Calculated properties

VFeIrNi [P-1, #2]; r²SCAN (remark: doubtful); unit-cell edge length a: 3.650 Å; b: 3.654 Å; c: 3.723 Å; calculated density: 11.96 g/cc; ⟨dNN⟩: 2.582 Å; avg. distance from V to its 12 NNs: 2.599 Å
anti-CdI2-type Ta2C; r²SCAN; density of states within about 0.2 eV of the Fermi energy: 0.232 states/eV per atom
Rb3TeF [Pm-3m, #221], +2% biaxial strain parallel to (001); DD-r2SCANH+SOC; calculated smallest valence-to-conduction band gap at the same k-point: 3.786 eV
Sn3SSe2 [C2/m, #12]; r²SCAN; heat of formation: -0.40 eV per atom